First-principles data

compound	space group	case	functional	Ir solution enthalpy [eV]	Ir solution enthalpy at saturation [eV]	change in crystal volume on incorporating a single iridium impurity [Å³]
MgHf<sub>5</sub>N<sub>6</sub>	C2/m	Ir as a dilute alloying solute	r2SCAN	3.20	3.64	9.1